First-principles data

Crystal  Symmetry  Theory  Remark  Result
Ba2Ag3ZnAl4  P-4m2  r²SCAN  -  interband contribution to ε_2 at 0.5 eV 49; interband contribution to ε_2 at 0.75 eV 36; interband contribution to ε_2 at 1 eV 33; interband contribution to ε_2 at 1.25 eV 27; interband contribution to ε_2 at 1.5 eV 23; interband contribution to ε_2 at 2 eV 15
LaPd2Cu  #166  r²SCAN  -  unscreened Drude plasma frequency ħω_p 4.65 eV; minimum unscreened plasma energy over polarizations 3.56 eV; lowest plasmon frequency 8.98 eV; LSPR quality factor −ε′/ε″ (λ = 633 nm) 0.10; solar absorptivity of the opaque material 43 %; daylight transmittance of a 10 nm film 30 %
(NH4)4(UO2)2(C2O4)3(SCN)2·2H2O  #2  r2SCAN+rVV10  -  O 2p PDOS per atom integrated over occupied states 4.6; band center ε_2p − E_VBM of occupied O states -3.54 eV; N 2p PDOS per atom integrated over occupied states 4.0; band center ε_2p − E_VBM of occupied N states -6.37 eV; H 1s PDOS per atom integrated over occupied states 0.4; band center ε_1s − E_VBM of occupied H states -7.65 eV
RhCu5  #65  r²SCAN  -  ⟨ε_2^inter⟩ (800–2500 nm) 40
Ca5Ga2Sb  #140  r²SCAN  -  closest Ga–Ga contact distance 2.57 Å; d_NN(Ca–Ga) 3.10 Å; d_NN(Ca–Sb) 3.39 Å
CaCu4As3  #123  r²SCAN  -  average Bader charge of Ca 1.43 e; average Bader charge of Cu 0.19 e; average Bader charge of As -0.74 e
C5H12MnN2O9  P-1  r2SCAN+U+rVV10  -  stiffness coefficient c45 0.0 GPa; stiffness coefficient c46 -2.3 GPa; stiffness coefficient c56 -3.2 GPa
BaVSbO6  #163  r²SCAN  -  splitting of the top two valence bands 0.00 eV
CuMg2InSe4  #8  r2SCAN+rVV10  -  absolute value of the nuclear quadrupole coupling constant of indium 117 MHz; highest NQR transition frequency for In 19.4 MHz
ZrMnB4  #55  r²SCAN  metallic, and in good metals electrons carry most of the heat  bulk/shear modulus ratio 1.11; longitudinal sound velocity 9.25 km s⁻¹; transverse elastic wave velocity v_t 5.92 km s⁻¹; mean sound velocity v_m 6.50 km s⁻¹; T_Debye 933 K; κ_min 2.7 W/(m·K)
BaScTe3  #62  r2SCAN+rVV10  -  d_NN(Sc–Te) 2.85 Å; d_NN(Ba–Te) 3.49 Å
LiTl2VCl6  #12  r2SCAN+U+rVV10  -  effective mass of electrons 10.00 mₑ